Simulation summary

r2SCAN+rVV10 predicts that monoclinic C4H5AgN4O3 in #4 has an Ag 4d orbital occupancy per atom of 9.8, a barycentre of the filled part of the Ag 4d band referenced to the valence band edge E_v of -2.07 eV, a C 2p orbital occupancy per atom of 2.4, a barycentre of the filled part of the C 2p band referenced to the valence band edge E_v of -5.73 eV, an O 2p orbital occupancy per atom of 4.5 and a barycentre of the filled part of the O 2p band referenced to the valence band edge E_v of -3.80 eV.
r²SCAN gives YbIrGe3 in I4mm a ρλ along the worst axis of 23.1 ×10⁻¹⁶ Ω m².
r²SCAN gives hexagonal Ba3 Ca1 O9 Ti1 W1 in #186 an O 2p orbital occupancy per atom of 5.1 and a barycentre of the filled part of the O 2p band referenced to the valence band edge E_v of -1.90 eV.
r²SCAN predicts that orthorhombic Ni1 Rb1 S3 U1 in #63 has a bandgap calculated with spin–orbit coupling (SOC) of 0.00 eV.
r2SCAN+rVV10 shifted to the HSE06 gap gives triclinic C4H6N4O4 in #2 an absorption threshold for vertical transitions at α = 1 μm⁻¹ of 4.12 eV, a calculated offset of the absorption onset above the band gap of 1.20 eV, an absorption threshold for vertical transitions at α = 10 μm⁻¹ of 4.16 eV, a direct optical absorption coefficient α at λ = 589 nm of 0.00 per μm and an ideal solar cell efficiency η (thickness L = 0.5 μm, direct absorption) of 1.8 %.
r²SCAN gives monoclinic Pd8 Sb1 Te2 in #12 a partial DOS of Pd 4d states at E_F per eV and Pd atom of 0.28, a partial DOS of Sb 5s states at E_F per eV and Sb atom of 0.069, a partial DOS of Sb 5p states at E_F per eV and Sb atom of 0.45, a partial DOS of Te 5s states at E_F per eV and Te atom of 0.067 and a partial DOS of Te 5p states at E_F per eV and Te atom of 0.43.
r²SCAN gives Y3PtSi3 in C2/m an ε_2^inter(0.5 eV) of 43, an ε_2^inter(0.75 eV) of 42, an ε_2^inter(1 eV) of 25, an ε_2^inter(1.25 eV) of 16, an ε_2^inter(1.5 eV) of 14 and an ε_2^inter(2 eV) of 14.
r2SCAN shifted to the HSE06 gap predicts that orthorhombic Cs1 F6 Pb1 Rh1 in #74 has a refractive index n along [100] at λ = 589 nm of 1.75, a real part of the refractive index for E ∥ b at 589 nm of 1.70 and a refractive index along the c axis at 589 nm of 1.69.
r²SCAN predicts that monoclinic La1 P6 Y5 in #12 has a formation energy per atom of -1.85 eV per atom.
r²SCAN gives orthorhombic Mg1 Ni6 Zn5 in #71 an ε_2^inter(0.5 eV) of 25, an ε_2^inter(0.75 eV) of 25, an ε_2^inter(1 eV) of 24, an ε_2^inter(1.25 eV) of 23, an ε_2^inter(1.5 eV) of 20 and an ε_2^inter(2 eV) of 13.
r2SCAN+rVV10 predicts that SrS2 in Immm has a principal EFG component V_zz at the Sr site of 2.54 ×10²¹ V/m², a (V_xx − V_yy)/V_zz at the Sr site of 0.03, a magnitude of e²qQ/h at the Sr site of 18.7 MHz, a highest nuclear quadrupole resonance frequency of strontium of 3.12 MHz, a principal EFG component V_zz at the S site of 27.9 ×10²¹ V/m² and a (V_xx − V_yy)/V_zz at the S site of 0.04.
r²SCAN gives the 99Ru Mössbauer spectrum of UPuFeRu in F-43m a Ru Mössbauer isomer shift with respect to ruthenium metal of 0.00 mm/s and a Ru quadrupole interaction eQV_zz of 0.00 mm/s.
r²SCAN gives orthorhombic Pd1 Sc3 Si2 in #62 a principal EFG component V_zz at the Pd site of 17.2 ×10²¹ V/m², a (V_xx − V_yy)/V_zz at the Pd site of 0.22, a magnitude of e²qQ/h at the Pd site of 274 MHz and a highest nuclear quadrupole resonance frequency of palladium of 81.6 MHz.
r2SCAN+rVV10 gives orthorhombic K2 Li1 Na1 Te2 in #72 an average partial charge on potassium by Bader partitioning of 0.78 e, an average partial charge on sodium by Bader partitioning of 0.80 e, an average partial charge on lithium by Bader partitioning of 0.88 e and an average partial charge on tellurium by Bader partitioning of -1.62 e.
r2SCAN+rVV10 gives monoclinic C12H7Br2N in #4 an energy separation between the two highest valence bands of 0.00 eV.
r²SCAN gives Ba2PdZn3Sn4 in P-4m2 a total DOS at the Fermi energy calculated with SOC of 0.41 per eV per atom.
r2SCAN + SOC gives hexagonal Fe3 Ta4 in #191 a μ_orb of Fe (spins ∥ c) of 0.042 Bohr magnetons and a local orbital moment on Fe for spin quantisation along the a axis of 0.073 Bohr magnetons.
r²SCAN gives trigonal Ag1 H6 Ir1 K2 in #164 an electron DOS mass m_de of 1.5 m₀, an effective density of states for electrons at room temperature of 4.7e+19 cm^-3, an energy of the next conduction band above the lowest one of 0.86 eV, a hole effective mass of 15 m₀, a hole DOS effective mass of 34 m₀ and an effective density of states in the valence band at room temperature of 4.9e+21 cm^-3.
r²SCAN gives monoclinic Ge2 S3 Sc6 Se1 in #12 an average atomic basin volume of scandium from Bader analysis of 11.1 Å³, an average atomic basin volume of germanium from Bader analysis of 29.2 Å³, an average atomic basin volume of selenium from Bader analysis of 28.4 Å³ and an average atomic basin volume of sulfur from Bader analysis of 26.1 Å³.
r²SCAN gives monoclinic O5 Rh1 S1 in #15 an average atomic basin volume of rhodium from Bader analysis of 11.1 Å³, an average atomic basin volume of sulfur from Bader analysis of 3.5 Å³ and an average atomic basin volume of oxygen from Bader analysis of 13.0 Å³.
r2SCAN+rVV10 gives Cs8HBr4Cl3 in R-3m an average partial charge on cesium by Bader partitioning of 0.83 e, an average partial charge on hydrogen by Bader partitioning of -0.78 e, an average partial charge on bromine by Bader partitioning of -0.83 e and an average partial charge on chlorine by Bader partitioning of -0.85 e.
r²SCAN gives monoclinic Ag1 Ni1 S4 in #13 an ε_2^inter(3 eV) of 8.7 and an ε_2^inter(5 eV) of 5.2.
r²SCAN gives tetragonal Cu12 Ge3 Si1 in #123 an unscreened Drude plasma energy of 8.01 eV, a minimum unscreened plasma energy over polarizations of 7.87 eV, a lowest volume plasmon energy E_p of 17.19 eV, a Q_LSP (−ε′/ε″) at 633 nm of 3.2, a solar absorptance α_s (opaque) of 22 % and a luminous transmittance of a 10 nm thick film of 48 %.
r²SCAN predicts that triclinic Al1 Ga1 Mo1 in #1 has an absorption cross section per particle volume (C_abs/V) for a small sphere immersed in water, 400 to 700 nm of 11 μm²/μm³ and an absorption cross section per particle volume (C_abs/V) for a small sphere immersed in water, 700 to 1350 nm of 4.2 μm²/μm³.